{"formula": "gaseous SiMe3Cl", "case": "name: chlorotrimethylsilane", "xc": "binary-encounter-Bethe (BEB) theory on G0W0 levels//ωB97X-D3(BJ)", "remark": "this method missed its lab check", "peak total electron-impact ionisation cross-section [Å²]": 16.3}
{"formula": "gaseous PMe2(NCO)", "case": "name: (isocyanato)dimethylphosphine", "xc": "binary-encounter-Bethe (BEB) theory on G0W0 levels//ωB97X-D3(BJ)", "remark": "this method missed its lab check", "peak total electron-impact ionisation cross-section [Å²]": 14.4}
{"formula": "gaseous RuH(PF3)3", "case": "name: hydridotris(trifluorophosphine)ruthenium", "xc": "binary-encounter-Bethe (BEB) theory on G0W0 levels//ωB97X-D3(BJ)", "remark": "not checked against measurements", "peak total electron-impact ionisation cross-section [Å²]": 23.9, "electron energy at which the ionization cross section peaks [eV]": 101}
{"formula": "gaseous MoCl5(NH2)", "case": "name: amidopentachloromolybdenum", "xc": "binary-encounter-Bethe (BEB) theory on G0W0 levels//ωB97X-D3(BJ)", "remark": "not checked against measurements", "peak total electron-impact ionisation cross-section [Å²]": 25.4, "electron energy at which the ionization cross section peaks [eV]": 69}
{"formula": "gaseous Si2", "case": "name: disilicon", "xc": "binary-encounter-Bethe (BEB) theory on G0W0 levels//ωB97X-D3(BJ)", "remark": "this method missed its lab check", "peak total electron-impact ionisation cross-section [Å²]": 9.07}
{"formula": "gaseous Si(O)MeF", "case": "name: fluoro(methyl)oxosilicon", "xc": "binary-encounter-Bethe (BEB) theory on Hartree-Fock orbitals with an ωB97M-V threshold", "remark": "this method missed its lab check", "peak total electron-impact ionisation cross-section [Å²]": 7.76}
{"formula": "gaseous ScMe", "case": "name: methylscandium", "xc": "binary-encounter-Bethe (BEB) theory on G0W0 levels//ωB97X-D3(BJ)", "remark": "not checked against measurements; spin-contaminated", "peak total electron-impact ionisation cross-section [Å²]": 9.13, "electron energy at which the ionization cross section peaks [eV]": 57}
{"formula": "gaseous Rh(NMe2)2", "case": "name: bis(dimethylamido)rhodium", "xc": "binary-encounter-Bethe (BEB) theory on G0W0 levels//ωB97X-D3(BJ)", "remark": "not checked against measurements", "peak total electron-impact ionisation cross-section [Å²]": 25.8, "electron energy at which the ionization cross section peaks [eV]": 72}
{"formula": "gaseous BF(OH2)", "case": "name: aquafluoroboron", "xc": "binary-encounter-Bethe (BEB) theory on G0W0 levels//ωB97X-D3(BJ)", "remark": "this method missed its lab check", "peak total electron-impact ionisation cross-section [Å²]": 5.50}
{"formula": "gaseous SiH2(NsBu2)", "case": "name: (di-sec-butylamido)dihydridosilicon", "xc": "binary-encounter-Bethe (BEB) theory on G0W0 levels//ωB97X-D3(BJ)", "remark": "this method missed its lab check", "peak total electron-impact ionisation cross-section [Å²]": 30.2}
{"formula": "gaseous MnO", "case": "name: manganese monoxide", "xc": "binary-encounter-Bethe (BEB) theory on Hartree-Fock orbitals with an ωB97M-V threshold", "remark": "not checked against measurements; its ionization threshold is unsure", "peak total electron-impact ionisation cross-section [Å²]": 5.17}
{"formula": "gaseous MnCp(CO)2(PH3)", "case": "name: dicarbonyl(cyclopentadienyl)(phosphine)manganese", "xc": "binary-encounter-Bethe (BEB) theory on Hartree-Fock orbitals with an ωB97M-V threshold", "remark": "not checked against measurements; its ionization threshold is unsure", "peak total electron-impact ionisation cross-section [Å²]": 23.2, "electron energy at which the ionization cross section peaks [eV]": 84}
{"formula": "gaseous Zr(NMe2)3(O2CH)", "case": "name: tris(dimethylamido)(formato)zirconium", "xc": "binary-encounter-Bethe (BEB) theory on Hartree-Fock orbitals with an ωB97M-V threshold", "remark": "not checked against measurements", "peak total electron-impact ionisation cross-section [Å²]": 31.4, "electron energy at which the ionization cross section peaks [eV]": 80}
{"formula": "gaseous BCl3", "case": "name: boron trichloride", "xc": "binary-encounter-Bethe (BEB) theory on G0W0 levels//ωB97X-D3(BJ)", "remark": "this method missed its lab check", "peak total electron-impact ionisation cross-section [Å²]": 11.4}
{"formula": "gaseous Sb2", "case": "name: diantimony", "xc": "binary-encounter-Bethe (BEB) theory on G0W0 levels//ωB97X-D3(BJ)", "remark": "this method missed its lab check", "peak total electron-impact ionisation cross-section [Å²]": 11.4}
{"formula": "gaseous Ge(CH2SiMe3)Cl3", "case": "name: trichloro(trimethylsilylmethyl)germane", "xc": "binary-encounter-Bethe (BEB) theory on G0W0 levels//ωB97X-D3(BJ)", "remark": "this method missed its lab check", "peak total electron-impact ionisation cross-section [Å²]": 28.9}
{"formula": "gaseous Al(SiH3)3", "case": "name: tris(silyl)aluminium", "xc": "binary-encounter-Bethe (BEB) theory on Hartree-Fock orbitals with an ωB97M-V threshold", "remark": "this method missed its lab check", "peak total electron-impact ionisation cross-section [Å²]": 17.3}
{"formula": "gaseous Me2C=CH2", "case": "name: isobutene", "xc": "binary-encounter-Bethe (BEB) theory on G0W0 levels//ωB97X-D3(BJ)", "remark": "this method missed its lab check", "peak total electron-impact ionisation cross-section [Å²]": 11.2}
{"formula": "gaseous SiBr(OMe)", "case": "name: bromo(methoxo)silicon", "xc": "binary-encounter-Bethe (BEB) theory on Hartree-Fock orbitals with an ωB97M-V threshold", "remark": "this method missed its lab check", "peak total electron-impact ionisation cross-section [Å²]": 11.2}
{"formula": "gaseous Ta(GeH3)Cl4", "case": "name: tetrachloro(germyl)tantalum", "xc": "binary-encounter-Bethe (BEB) theory on G0W0 levels//ωB97X-D3(BJ)", "remark": "not checked against measurements", "peak total electron-impact ionisation cross-section [Å²]": 23.0, "electron energy at which the ionization cross section peaks [eV]": 66}
{"formula": "gaseous SnF2(OH)", "case": "name: difluoro(hydroxo)tin", "xc": "binary-encounter-Bethe (BEB) theory on G0W0 levels//ωB97X-D3(BJ)", "remark": "this method missed its lab check", "peak total electron-impact ionisation cross-section [Å²]": 7.72}
{"formula": "gaseous ZnEt(NEtMe)", "case": "name: ethyl(ethylmethylamido)zinc", "xc": "binary-encounter-Bethe (BEB) theory on G0W0 levels//ωB97X-D3(BJ)", "remark": "this method missed its lab check", "peak total electron-impact ionisation cross-section [Å²]": 20.5}
{"formula": "gaseous In(NH2)(NHtBu)2", "case": "name: amidobis(tert-butylamido)indium", "xc": "binary-encounter-Bethe (BEB) theory on Hartree-Fock orbitals with an ωB97M-V threshold", "remark": "this method missed its lab check", "peak total electron-impact ionisation cross-section [Å²]": 31.9}
{"formula": "gaseous BrO2", "case": "name: bromine dioxide", "xc": "binary-encounter-Bethe (BEB) theory on Hartree-Fock orbitals with an ωB97M-V threshold", "remark": "this method missed its lab check; its ionization threshold is unsure", "peak total electron-impact ionisation cross-section [Å²]": 5.74}
{"formula": "gaseous SiCl2(SMe2)", "case": "name: dichloro(dimethyl sulfide)silicon", "xc": "binary-encounter-Bethe (BEB) theory on G0W0 levels//ωB97X-D3(BJ)", "remark": "this method missed its lab check", "peak total electron-impact ionisation cross-section [Å²]": 21.0}
{"formula": "gaseous ZnEt2(AsH3)", "case": "name: (arsine)diethylzinc", "xc": "binary-encounter-Bethe (BEB) theory on Hartree-Fock orbitals with an ωB97M-V threshold", "remark": "this method missed its lab check", "peak total electron-impact ionisation cross-section [Å²]": 19.5}
{"formula": "gaseous Sb(SiMe3)2", "case": "name: bis(trimethylsilyl)antimony", "xc": "binary-encounter-Bethe (BEB) theory on G0W0 levels//ωB97X-D3(BJ)", "remark": "this method missed its lab check", "peak total electron-impact ionisation cross-section [Å²]": 32.6}
{"formula": "gaseous MoO2(NMe2)2", "case": "name: bis(dimethylamido)dioxomolybdenum", "xc": "binary-encounter-Bethe (BEB) theory on G0W0 levels//ωB97X-D3(BJ)", "remark": "not checked against measurements", "peak total electron-impact ionisation cross-section [Å²]": 24.7, "electron energy at which the ionization cross section peaks [eV]": 80}
{"formula": "gaseous Fe(NO)2", "case": "name: dinitrosyliron", "xc": "binary-encounter-Bethe (BEB) theory on G0W0 levels//ωB97X-D3(BJ)", "remark": "not checked against measurements; spin-contaminated", "peak total electron-impact ionisation cross-section [Å²]": 10.4, "electron energy at which the ionization cross section peaks [eV]": 98}
{"formula": "gaseous YCl2(NMe2)", "case": "name: dichloro(dimethylamido)yttrium", "xc": "binary-encounter-Bethe (BEB) theory on Hartree-Fock orbitals with an ωB97M-V threshold", "remark": "not checked against measurements", "peak total electron-impact ionisation cross-section [Å²]": 18.0, "electron energy at which the ionization cross section peaks [eV]": 72}
{"formula": "gaseous SiCl3(iPr-amd)", "case": "name: trichloro(N,N'-diisopropylacetamidinato)silane", "xc": "binary-encounter-Bethe (BEB) theory on G0W0 levels//ωB97X-D3(BJ)", "remark": "this method missed its lab check", "peak total electron-impact ionisation cross-section [Å²]": 39.7}
{"formula": "gaseous InHI2", "case": "name: hydridodiiodoindium", "xc": "binary-encounter-Bethe (BEB) theory on Hartree-Fock orbitals with an ωB97M-V threshold", "remark": "this method missed its lab check", "peak total electron-impact ionisation cross-section [Å²]": 14.5}